Computed values

FrKMnF$_5$ in Pmmm by AK13 → highest spin moment of any atom 3.787 μB
wolframite-type MnMoO4 in P2/c by DFT-HSE06 → highest spin moment of any atom 4.509 μB
ilmenite NiTiO3 in R-3, -1% uniaxial strain along [0001] by DFT-HSE06 → highest spin moment of any atom 1.718 μB, strain energy 0.805 meV per atom, uniaxial stress (+ tensile, − compressive) -2.366 GPa; vs lab value: unstrained NiTiO3 (R-3): ordered moment = 2.3 μB (for Ni, neutron diffraction)
RbCaVI$_2$Cl$_4$ in C2, ferromagnetic order by DFT-PBEsol → highest spin moment of any atom 1.855 μB
TaMnIr$_2$ in P4/mmm, magnetic configuration: parallel by DFT (LDA) → highest spin moment of any atom 1.847 μB
Ti$_5$Rh$_4$Co in P4/mmm by rMS-RPBEl (remark: doubtful) → highest spin moment of any atom 1.195 μB
MnBr2 in C2/m by PBE0-1/3 → highest spin moment of any atom 4.697 μB; vs lab value: MnBr2 (CdI2 type, P-3m1): ordered moment = 5 μB (for Mn)
Cs$_3$NiO$_2$ in P4$_2$/mnm by mBEEF → highest spin moment of any atom 0.871 μB
ReF$_6$ in R-3 by HSE06+D3(BJ) → highest spin moment of any atom 0.534 μB
Rb$_2$MnBr$_4$ in Fmmm, under uniaxial strain of +2% in the [001] direction by revTPSS → highest spin moment of any atom 4.346 μB
C$_{12}$H$_{11}$Cl$_3$CoN$_6$ in P-1, pressurized to 3 GPa by r2SCAN+D3(BJ) → highest spin moment of any atom 2.445 μB
Cs2MnBr4 in I4/mmm by LDA+U (remark: not the ground state) → highest spin moment of any atom 4.591 μB